silylated a-SiO₂ (OSiMe3: 2.1 nm⁻², OH: 2.1 nm⁻²), etch step (*O)3Si(OSi(CH3)3) + HF(g) + HF(g) → (*O)3SiF + HF(g) + Si(CH3)3(OH)(g) (HF replacing OSi(CH3)3, with a second HF as the proton's relay), at the Si that starts bonded to O at 1.59, O at 1.61, O at 1.65 and O at 1.65 Å, whose 1.59 Å bond breaks, 1.45 nm² cell | HSE06-D3(BJ)//r²SCAN+rVV10 with a CCSD(T) cluster correction (remark: not checked against measurements; one patch of a glass that a learned potential made; one site of one small amorphous model) | energy change on co-adsorbing the two unreacted molecules (negative means bound) -0.85 eV